{"compound": "Co6B", "space_group": "Cmcm, no. 63", "method": "DFT (r2SCAN)", "heat of formation [eV per atom]": 0.0}
{"compound": "Rh5BeAl4", "space_group": "P4/mmm, no. 123", "method": "derived from r2SCAN and from the RPA on formation and cohesion (on r2SCAN's orbitals)", "RPA heat of formation per unit volume [kJ/cm³]": 13.11}
{"compound": "GeMoSe5", "space_group": "Immm", "method": "r2SCAN+rVV10", "average volume per atom [A^3/atom]": 29}
{"compound": "ZrVFe4", "space_group": "F-43m, no. 216", "system": "double counting: fixed, bands: pbesol, kelvin: 600", "method": "PBEsol+DMFT at 600 K with a fixed double counting", "relative DMFT spectral weight of the magnetic ions at the poorer gap edge (taken as 0 for no gap or a gap set by a wide band) [%]": 0.00}
{"compound": "Ti3Nb2Mn6Sn", "space_group": "P-3m1, no. 164", "system": "double counting: fixed, bands: r2scan, kelvin: 600", "method": "r2SCAN+DMFT at 600 K with a fixed double counting, paramagnetic", "DMFT spectral gap in the paramagnetic state [eV]": 0.0, "largest PM-state long-lived site magnetic moment along one axis calculated with DMFT [Bohr magnetons]": 0.91, "largest DMFT instantaneous local moment m_inst along the spin quantisation axis [Bohr magnetons]": 2.25}
{"compound": "LiLuO2", "space_group": "I41/amd, no. 141", "method": "DD-RSH-CAM with spin-orbit coupling", "calculated Eg^dir − Eg (DD-RSH-CAM) [eV]": 0.00}
{"compound": "CdGeMoO6", "space_group": "P3", "method": "DFT (r2SCAN)", "density [g cm⁻³]": 5.89, "atomisation energy per atom [eV per atom]": 4.85}
{"compound": "SrCoPdAs2", "space_group": "I-4m2", "method": "DFT (r2SCAN)", "heat of formation [eV per atom]": -0.7}